First-principles data

Formula & Space group & Functional & Result \\
\hline
LiAcPt2In & I-4m2 & DFT (r2SCAN) & theoretical energy band gap 0.00 eV \\
Sc$_2$MgZrC & P4/mmm, tetragonal & DFT (r2SCAN) & E$_f$ -0.40 eV atom⁻¹ \\
Tl9ScTe6 & I4/m & r2SCAN+rVV10 & mean net atomic charge of Tl from Bader analysis 0.39 e; mean net atomic charge of Sc from Bader analysis 1.69 e; mean net atomic charge of Te from Bader analysis -0.87 e \\
SrYAuSe3 & P21/m & r2SCAN+rVV10 & pressure derivative of the band gap -37.0 meV/GPa; theoretical derivative of the band gap with respect to ln V 1.86 eV; theoretical a$_V$ (lowest direct gap) 1.86 eV; incompressibility K 50.2 GPa \\
NiRhIrPt & P4mm, tetragonal & DFT (r2SCAN) & per-atom electron population of the occupied Pt(5d) states 8.9; centre of gravity of the occupied Pt 5d states with respect to the Fermi energy -3.74 eV \\
Ba$_2$Sc$_2$(B$_2$O$_5$)(BO$_3$)$_2$ & C2/c, monoclinic & r2SCAN with spin–orbit coupling & energy separation of the spin-split valence bands 0.00 meV; valence-band spin-splitting strength α$_v$ 0.00 eV Å; spin-orbit-induced spin splitting in the conduction band 0.00 meV; conduction band spin splitting parameter α$_c$ 0.00 eV Å \\
HgCdO$_2$ & R$\bar{3}$m, rhombohedral & DFT (r2SCAN) & hole effective mass in the ab plane 1.5 m₀; effective mass of holes in the c direction 0.95 m₀ \\
K$_2$CaTiO$_4$ & Pmn2$_1$, orthorhombic & r2SCAN shifted to the HSE06 gap & long-wavelength refractive index 1.69; high-frequency dielectric constant ε$_∞$ 2.87; index of refraction at 589 nm 1.72; birefringence in the long-wavelength limit 0.017; birefringence at 589 nm 0.020; ν$_d$ 36 \\
Ca$_5$Ag$_2$Zn & I4/mcm, tetragonal & DFT (r2SCAN) & 3d-projected local density of states at the Fermi level per eV per calcium atom 0.60; 4d-projected local density of states at the Fermi level per eV per silver atom 0.026; 3d-projected local density of states at the Fermi level per eV per zinc atom 0.005 \\
TeI4 & P-1 & r2SCAN+rVV10 & per-atom electron population of the occupied Te(5s) states 2.0; occupied Te 5s band center relative to the valence band maximum -11.54 eV; per-atom electron population of the occupied Te(5p) states 3.3; per-atom electron population of the occupied I(5p) states 5.2; occupied I 5p band center relative to the valence band maximum -1.40 eV \\
Pr$_9$Sb$_5$O$_5$ & P4/n, tetragonal & r2SCAN+rVV10 & per-atom electron population of the occupied Pr(5d) states 1.8; centre of gravity of the occupied Pr 5d states with respect to the Fermi energy -3.65 eV; per-atom electron population of the occupied Sb(5s) states 1.5; centre of gravity of the occupied Sb 5s states with respect to the Fermi energy -9.47 eV; per-atom electron population of the occupied Sb(5p) states 3.9; centre of gravity of the occupied Sb 5p states with respect to the Fermi energy -2.55 eV \\
MgMn2F6 & P42/mnm & r2SCAN+U & m$_e$* in the ab plane 0.56 m₀; electron effective mass along the c axis 0.54 m₀ \\
Hf4Ru7Si6 & Im-3m & DFT (r2SCAN) & total DOS at the Fermi energy calculated with SOC 0.37 per eV per atom; cohesive energy E$_c$ including the spin-orbit interaction 6.39 eV atom⁻¹ \\
YCrFe$_{11}$ & Imm2, orthorhombic & DFT (r2SCAN) & mean net atomic charge of Y from Bader analysis 1.67 e; mean net atomic charge of Cr from Bader analysis 0.51 e; mean net atomic charge of Fe from Bader analysis -0.20 e \\
ScCo$_5$Zn$_7$ & Imm2, orthorhombic & DFT (r2SCAN) & ρλ along the worst axis 21.7 ×10⁻¹⁶ Ω m²; spin polarization of the current 76 % \\
CsK$_2$LiH$_4$ & Cmcm, orthorhombic & DFT (r2SCAN) & electric field gradient (EFG) V$_{zz}$ at cesium nuclei 5.63 ×10²¹ V/m²; η$_Q$(Cs) 0.83; absolute value of eQV_zz/h at the cesium nucleus 0.467 MHz; highest pure quadrupole resonance frequency of cesium 0.093 MHz; electric field gradient (EFG) V$_{zz}$ at potassium nuclei -0.78 ×10²¹ V/m²; η$_Q$(K) 0.82 \\
In$_2$Sn$_5$ & R$\bar{3}$m, rhombohedral & DFT (r2SCAN) & perceptual lightness L* 95; CIELAB a* (+ red, − green) -1; CIELAB b* -2; C* (CIELAB color) 2 \\
LaAu$_6$ & C2/c, monoclinic & DFT (r2SCAN) & average volume per atom 20.1 Å3/atom \\
V2MnRu5 & I4/mmm & DFT (r2SCAN) & density of states at the Fermi energy 1.16 per eV per atom \\
La$_6$RuGa$_2$ & P$\bar{6}$2m, hexagonal & DFT (r2SCAN) & single-crystal elastic constant C11 65.9 GPa; single-crystal elastic constant C12 44.4 GPa; single-crystal elastic constant C13 38.2 GPa; single-crystal elastic constant C33 71.5 GPa; single-crystal elastic constant C44 15.3 GPa \\
CsHg2F5 & Immm & DFT (r2SCAN) & average volume per atom 16.9 Å3/atom \\
NaNi$_2$O$_4$ & Pc, monoclinic & r2SCAN+U & per-atom electron population of the occupied Ni(3d) states 8.0; occupied Ni 3d band center relative to the valence band maximum -4.04 eV; per-atom electron population of the occupied O(2p) states 4.9; occupied O 2p band center relative to the valence band maximum -3.65 eV \\
C$_2$H$_8$N$_8$O$_6$ & P$\bar{1}$, triclinic & r2SCAN+rVV10 & theoretical energy band gap 1.91 eV \\
C$_6$H$_{16}$Cl$_2$N$_{12}$O & Cmc2$_1$, orthorhombic & r2SCAN+rVV10 & energy above the convex hull 20 meV/atom; cohesive energy (E$_{coh}$) 4.36 eV atom⁻¹; D$_{calc}$ 1.67 g/cm3 \\